Computed values

At the r2SCAN meta-GGA level, Ga2PdHf (P4/mmm) shows a mean Bader charge (Hf) of 1.53 e, a mean Bader charge (Pd) of -0.98 e and a mean Bader charge (Ga) of -0.27 e. At the r2SCAN meta-GGA level, In2Pd4CaBa (P-6m2) shows a mean Bader charge (Ba) of 1.25 e, a mean Bader charge (Ca) of 1.41 e, a mean Bader charge (Pd) of -0.81 e and a mean Bader charge (In) of 0.30 e. At the r2SCAN+rVV10 level, PuPa2Sr3As6 (C2/m) shows a mean Bader charge (Sr) of 1.42 e, a mean Bader charge (Pa) of 1.91 e, a mean Bader charge (Pu) of 1.55 e and a mean Bader charge (As) of -1.60 e. At the r2SCAN meta-GGA level, Al3Ag (Pmmn) shows a mean Bader charge (Ag) of -0.72 e and a mean Bader charge (Al) of 0.24 e. According to r2SCAN+rVV10, Ba3Pd2Bi4 (C2/m) has a mean Bader charge (Ba) of 1.21 e, a mean Bader charge (Pd) of -0.57 e and a mean Bader charge (Bi) of -0.63 e. According to r2SCAN meta-GGA, In2FeZr6 (P-62m) has a mean Bader charge (Zr) of 0.88 e, a mean Bader charge (Fe) of -2.15 e and a mean Bader charge (In) of -1.58 e. At the r2SCAN+rVV10 level, AuSn4As3 (R3m) shows a mean Bader charge (Au) of -0.76 e, a mean Bader charge (Sn) of 0.70 e and a mean Bader charge (As) of -0.69 e. According to r2SCAN meta-GGA, NiInGa2 (Cmcm) has a mean Bader charge (Ni) of -0.60 e, a mean Bader charge (In) of 0.49 e and a mean Bader charge (Ga) of 0.06 e. At the r2SCAN meta-GGA level, In2AuPdLa (P4/nmm) shows a mean Bader charge (La) of 1.64 e, a mean Bader charge (Pd) of -0.87 e, a mean Bader charge (Au) of -1.34 e and a mean Bader charge (In) of 0.28 e. At the r2SCAN+rVV10 level, YCl3 (C2/m) shows a mean Bader charge (Y) of 2.18 e and a mean Bader charge (Cl) of -0.73 e. According to r2SCAN+U, ScMnRbF6 (P312) has a mean Bader charge (Rb) of 0.94 e, a mean Bader charge (Mn) of 1.65 e, a mean Bader charge (Sc) of 2.24 e and a mean Bader charge (F) of -0.80 e. At the r2SCAN meta-GGA level, FeMn8Nb3 (P3m1) shows a mean Bader charge (Nb) of 0.72 e, a mean Bader charge (Mn) of -0.27 e and a mean Bader charge (Fe) of 0.00 e. According to r2SCAN+rVV10, MnCd4S5 (R3m) has a mean Bader charge (Cd) of 0.93 e, a mean Bader charge (Mn) of 1.23 e and a mean Bader charge (S) of -0.99 e. At the r2SCAN+rVV10 level, Ga2TlCl8 (C2/m) shows a mean Bader charge (Tl) of 1.06 e, a mean Bader charge (Ga) of 1.64 e and a mean Bader charge (Cl) of -0.54 e. According to r2SCAN+rVV10, HgK2Br2Cl2 (Pbam) has a mean Bader charge (K) of 0.85 e, a mean Bader charge (Hg) of 0.86 e, a mean Bader charge (Br) of -0.61 e and a mean Bader charge (Cl) of -0.67 e. According to r2SCAN+rVV10, CaTl2Br4 (Pbam) has a mean Bader charge (Tl) of 0.69 e, a mean Bader charge (Ca) of 1.56 e and a mean Bader charge (Br) of -0.74 e. At the r2SCAN+rVV10 level, HgSrCl6 (P-1) shows a mean Bader charge (Sr) of 1.63 e, a mean Bader charge (Hg) of 0.93 e and a mean Bader charge (Cl) of -0.43 e. At the r2SCAN meta-GGA level, AgAuAl (P-6m2) shows a mean Bader charge (Ag) of -0.07 e, a mean Bader charge (Au) of -1.29 e and a mean Bader charge (Al) of 1.36 e. According to r2SCAN+rVV10, SrCa5Br12 (C2/m) has a mean Bader charge (Sr) of 1.58 e, a mean Bader charge (Ca) of 1.56 e and a mean Bader charge (Br) of -0.78 e. At the r2SCAN meta-GGA level, Au12Ag3Ni (P4/mmm) shows a mean Bader charge (Ni) of 0.39 e, a mean Bader charge (Ag) of 0.30 e and a mean Bader charge (Au) of -0.11 e. According to r2SCAN meta-GGA, Zn22Fe3 (C2/m) has a mean Bader charge (Fe) of -0.08 e and a mean Bader charge (Zn) of 0.01 e. At the r2SCAN meta-GGA level, Sc4AsS4 (I4/m) shows a mean Bader charge (Sc) of 1.76 e, a mean Bader charge (As) of -1.42 e and a mean Bader charge (S) of -1.40 e. According to r2SCAN meta-GGA, AuPd3Sb8 (R-3) has a mean Bader charge (Pd) of -0.53 e, a mean Bader charge (Au) of -0.70 e and a mean Bader charge (Sb) of 0.29 e. At the r2SCAN+U level, CsHgUBr6 (P-31c) shows a mean Bader charge (Cs) of 0.90 e, a mean Bader charge (Hg) of 0.06 e, a mean Bader charge (U) of 2.29 e and a mean Bader charge (Br) of -0.54 e.